[r2SCAN+D3(BJ)-ATM+SOC] B2Te5 (I4/m, tetragonal), (1 0 0) face, film thickness 16.0 Å (remark: doubtful: it includes the strain energy of another functional's geometry): surface formation energy = 0.3 J m-2